First-principles data

## Al4AsP2Sb (space group Pmm2, No. 25), uniaxial [010] strain of -1%
GFN1-xTB (tight binding) results
remark: without LO-TO splitting
maximum zone-center phonon frequency (no LO-TO splitting): 416 cm-1

## platinum (space group Fm-3m, No. 225), +2.4% (111) biaxial strain, out-of-plane dimension fixed
LDA results
total DOS at the Fermi energy: 1.963 states/eV per atom
⟨vF⟩: 4.078 10⁵ m/s
energy relative to the unstrained structure: 32.67 meV/atom
mean in-plane stress σ∥ (positive = tensile): 13.60 GPa

## SnSi6C7 (space group R3m), -1% biaxial strain in the (11-20) plane
MACE-MPA-0 (machine-learned potential) results
atomic volume: 11.1 Å3/atom

## Ba2LaNbO6 (space group C2/m, No. 12), +1.5% (010) biaxial strain, out-of-plane dimension fixed
GGA-PBEsol results
theoretical smallest valence-to-conduction band gap at the same k-point: 3.182 eV